DFT results

r²SCAN+rVV10 predicts that a surface W atom (bonded to H and 10 W, and to C of the adsorbate; 0.1 Å above the adsorbate-free surface's top heavy atom; one of 4 alike) beside intact adsorbed RuCp2 on bare W(110) surface (coverage 0.88 per nm²) (remark: partly dissociated, with a bond stretched by over 18%) has a tungsten–hydrogen bond length of 2.02 Å, a d_min(W–W) of 2.69 Å, a longest W–W bond length of 3.17 Å and a d(W–C_ads) of 2.29 Å.